{"formula": "germanium-I", "case": "C-H pair (C_Ge–H_i), at the measured lattice, charge 0, C3v symmetry, local vibrational mode: the 3rd highest of 4, 2-fold degenerate", "xc": "r2SCAN", "change in harmonic wavenumber upon deuteration at the defect's H site [cm⁻¹]": -25.2, "harmonic frequency ratio r = ω(H)/ω(D) for deuterium substitution of the defect's hydrogen": 1.049, "¹²C→¹³C isotope shift of the harmonic frequency for the defect's C atom [cm⁻¹]": -18.2}
{"formula": "4H-carborundum", "case": "B-C pair (B_Si–C_Si), 4H polytype, charge 0, C1 symmetry, local vibrational mode: the 3rd highest of 5 found about its light atoms, mostly of atoms other than the defect's C and B, in a phonon gap", "xc": "r2SCAN", "remark": "its lab check passed, but had no case like this; further local modes may be missing", "¹¹B→¹⁰B isotope shift of the harmonic frequency for the defect's B atom [cm⁻¹]": 1.2, "change in harmonic vibrational frequency when carbon-13 replaces one carbon-12 atom 1.64 Å from the defect's boron [cm⁻¹]": -11.6}
{"formula": "zinc-blende InP", "sg": "F-43m", "case": "N on P's site next to O on P's site, charge -1, C1 but nearly Cs symmetry, local vibrational mode: the 5th highest of 5", "xc": "r2SCAN", "harmonic wavenumber shift Δν for ¹⁵N-for-¹⁴N substitution at the defect's nitrogen atom [cm⁻¹]": -9.1}
{"formula": "α-quartz germanium oxide", "case": "Y-H pair (Y_Ge–H_i), charge 0, C1 symmetry, local vibrational mode: the 3rd highest of 4, mostly of atoms other than the defect's H, in a phonon gap", "xc": "r2SCAN", "remark": "its lab check passed, but had no case like this", "change in harmonic wavenumber upon deuteration at the defect's H site [cm⁻¹]": -21.5, "harmonic frequency ratio r = ω(H)/ω(D) for deuterium substitution of the defect's hydrogen": 1.033, "¹⁶O → ¹⁸O isotope shift of the harmonic frequency for an O atom 0.98 Å from the defect H atom [cm⁻¹]": -26.8}
{"formula": "HfO2", "sg": "Pca21", "case": "Al on Hf's site next to N on O's site, charge +1, at a 3-fold site of O, C1 symmetry, local vibrational mode: the only one, mainly a stretch of O-N", "xc": "r2SCAN", "remark": "its lab check passed, but had no case like this", "harmonic wavenumber shift Δν for ¹⁵N-for-¹⁴N substitution at the defect's nitrogen atom [cm⁻¹]": -14.9, "¹⁶O → ¹⁸O isotope shift of the harmonic frequency for an O atom 1.43 Å from the defect N atom [cm⁻¹]": -25.7}
{"formula": "rhombohedral perovskite lanthanum aluminum oxide", "case": "vacancy-H pair (V_La–H_i), charge -2, C2 symmetry, local vibrational mode: the highest of 2, mainly a stretch of O-H", "xc": "r2SCAN", "change in harmonic wavenumber upon deuteration at the defect's H site [cm⁻¹]": -1001.1, "harmonic frequency ratio r = ω(H)/ω(D) for deuterium substitution of the defect's hydrogen": 1.375, "¹⁶O → ¹⁸O isotope shift of the harmonic frequency for an O atom 0.97 Å from the defect H atom [cm⁻¹]": -11.7}
{"formula": "cubic boron nitride", "case": "C-H pair (C_N–H_i), charge 0, Cs symmetry, local vibrational mode: the 2nd highest of 2, a bend or wag of H across its bond to C", "xc": "r2SCAN", "change in harmonic wavenumber upon deuteration at the defect's H site [cm⁻¹]": -381.4, "harmonic frequency ratio r = ω(H)/ω(D) for deuterium substitution of the defect's hydrogen": 1.276, "¹²C→¹³C isotope shift of the harmonic frequency for the defect's C atom [cm⁻¹]": -2.7}
{"formula": "cubic Y2O3", "sg": "Ia-3", "case": "Ge on Y's site next to Si on Y's site, charge -2, C1 symmetry, local vibrational mode: the highest of 3, mainly a stretch of O-Si", "xc": "r2SCAN", "remark": "its lab check passed, but had no case like this", "harmonic vibrational frequency shift on substituting ³⁰Si for the defect's ²⁸Si [cm⁻¹]": -11.5, "¹⁶O → ¹⁸O isotope shift of the harmonic frequency for an O atom 1.65 Å from the defect Si atom [cm⁻¹]": -25.2}
{"formula": "wurtzite gallium(III) nitride", "case": "Fe-Be pair (Fe_Ga–Be_i), charge +1, Cs symmetry, local vibrational mode: the 7th highest of 7, in a phonon gap", "xc": "r2SCAN", "remark": "its lab check passed, but had no case like this", "change in harmonic vibrational frequency upon ¹⁵N labeling of one ¹⁴N located 1.79 Å from the Be of the defect [cm⁻¹]": -5.9}
{"formula": "molybdenite (molybdenum(IV) sulfide)", "sg": "P6_3/mmc", "case": "C-Se pair (C_S–Se_S), 2H polytype, at the measured lattice, charge 0, C3v symmetry, local vibrational mode: the 3rd highest of 3, mostly of atoms other than the defect's C, 2-fold degenerate, in a phonon gap", "xc": "r2SCAN", "remark": "its lab check passed, but had no case like this", "¹²C→¹³C isotope shift of the harmonic frequency for the defect's C atom [cm⁻¹]": -0.2}
{"formula": "zinc-blende gallium(III) arsenide", "sg": "F-43m", "case": "Ga-O pair (Ga_As–O_As), charge +1, C1 symmetry, local vibrational mode: the 2nd highest of 2", "xc": "r2SCAN", "remark": "the ground state's spin is unsure; a nearby empty level may soften the modes too much; the cell may be too small", "ν_harm(¹⁸O) − ν_harm(¹⁶O) for isotopic substitution of the defect O [cm⁻¹]": -21.4}
{"formula": "hexagonal La2O3", "sg": "P-3m1", "case": "Si on La's site next to a vacancy of La, charge -2, C1 but nearly Cs symmetry, local vibrational mode: the 2nd highest of 5, mainly a stretch of O-Si", "xc": "r2SCAN", "remark": "its lab check passed, but had no case like this", "harmonic vibrational frequency shift on substituting ³⁰Si for the defect's ²⁸Si [cm⁻¹]": -7.4, "¹⁶O → ¹⁸O isotope shift of the harmonic frequency for an O atom 1.65 Å from the defect Si atom [cm⁻¹]": -27.7}
{"formula": "wurtzite beryllia", "case": "vacancy-H pair (V_O–H_i), charge -1, Cs symmetry, local vibrational mode: the 3rd highest of 3", "xc": "r2SCAN", "change in harmonic wavenumber upon deuteration at the defect's H site [cm⁻¹]": -383.6, "harmonic frequency ratio r = ω(H)/ω(D) for deuterium substitution of the defect's hydrogen": 1.345}
{"formula": "sapphire (aluminium oxide)", "case": "Ga-N pair (Ga_Al–N_O), charge -1, C1 symmetry, local vibrational mode: the only one", "xc": "r2SCAN", "remark": "its lab check passed, but had no case like this", "harmonic wavenumber shift Δν for ¹⁵N-for-¹⁴N substitution at the defect's nitrogen atom [cm⁻¹]": -24.5}
{"formula": "magnesia", "sg": "Fm-3m", "case": "Al-B pair (Al_Mg–B_Mg), charge +1, Cs symmetry, local vibrational mode: the 3rd highest of 3", "xc": "r2SCAN", "remark": "its lab check passed, but had no case like this", "¹¹B→¹⁰B isotope shift of the harmonic frequency for the defect's B atom [cm⁻¹]": 21.6, "¹⁶O → ¹⁸O isotope shift of the harmonic frequency for an O atom 1.55 Å from the defect B atom [cm⁻¹]": -4.6}
{"formula": "cubic indium sesquioxide", "case": "Be on the In site (Be_In), charge -1, C1 symmetry, local vibrational mode: the highest of 3 found about its light atoms, mainly a stretch of O-Be", "xc": "r2SCAN", "remark": "its lab check passed, but had no case like this", "¹⁶O → ¹⁸O isotope shift of the harmonic frequency for an O atom 1.60 Å from the defect Be atom [cm⁻¹]": -7.8}
{"formula": "tungstenite (tungsten disulphide)", "sg": "P6_3/mmc", "case": "N on the S site (N_S), 2H polytype, at the measured lattice, charge 0, C3v symmetry, local vibrational mode: the 2nd highest of 3, 2-fold degenerate", "xc": "r2SCAN", "harmonic wavenumber shift Δν for ¹⁵N-for-¹⁴N substitution at the defect's nitrogen atom [cm⁻¹]": -19.3}
{"formula": "β-Ga2O3", "sg": "C2/m", "case": "Ca on Ga's site next to N on O's site, charge +3, at a 6-fold site of Ga and a 3-fold site of O, C1 symmetry, local vibrational mode: the highest of 2", "xc": "r2SCAN", "remark": "its lab check passed, but had no case like this", "harmonic wavenumber shift Δν for ¹⁵N-for-¹⁴N substitution at the defect's nitrogen atom [cm⁻¹]": -20.7}
{"formula": "zinc-blende cadmium(II) telluride", "sg": "F-43m", "case": "P-H pair (P_Te–H_i), charge 0, C3v symmetry, local vibrational mode: the 4th highest of 4", "xc": "r2SCAN", "remark": "the structure may be metastable in r2SCAN", "change in harmonic wavenumber upon deuteration at the defect's H site [cm⁻¹]": -2.2, "harmonic frequency ratio r = ω(H)/ω(D) for deuterium substitution of the defect's hydrogen": 1.011}
{"formula": "wurtzite aluminium nitride", "case": "B-Ca pair (B_Al–Ca_Al), charge +1, C1 symmetry, local vibrational mode: the 2nd highest of 2", "xc": "r2SCAN", "remark": "may lie within the host's longitudinal optical band", "¹¹B→¹⁰B isotope shift of the harmonic frequency for the defect's B atom [cm⁻¹]": 25.8}
{"formula": "zinc-blende Si0.5Ge0.5", "sg": "F-43m", "case": "B-vacancy pair (B_Si–V_Si), an ordered alloy, charge 0, Cs symmetry, local vibrational mode: the 2nd highest of 3", "xc": "r2SCAN", "remark": "the cell may be too small; may depend on the cell's size and k-points", "¹¹B→¹⁰B isotope shift of the harmonic frequency for the defect's B atom [cm⁻¹]": 25.0}
{"formula": "ordered Hf0.5Zr0.5O2", "sg": "Pc", "case": "C on the O site (C_O), polar orthorhombic phase, Hf and Zr in alternate (001) planes, charge +3, at a 4-fold site of O, C1 symmetry, local vibrational mode: the 2nd highest of 2, an asymmetric O-C-O stretch", "xc": "r2SCAN", "remark": "its lab check passed, but had no case like this", "¹²C→¹³C isotope shift of the harmonic frequency for the defect's C atom [cm⁻¹]": -25.5}
{"formula": "diamond (carbon)", "case": "C-C pair (C_i–C_i), charge 0, C1 symmetry, local vibrational mode: the 2nd highest of 5 found about its light atoms", "xc": "r2SCAN", "remark": "the defect has a further local mode, which wasn't calculated", "¹²C→¹³C isotope shift of the harmonic frequency with both defect C atoms substituted [cm⁻¹]": -35.6}
{"formula": "α-stannous oxide", "case": "N-vacancy pair (N_O–V_O), charge -1, C1 but nearly C2 symmetry, local vibrational mode: the only one", "xc": "r2SCAN", "remark": "its lab check passed, but had no case like this; may lie within the host's longitudinal optical band", "harmonic wavenumber shift Δν for ¹⁵N-for-¹⁴N substitution at the defect's nitrogen atom [cm⁻¹]": -13.5}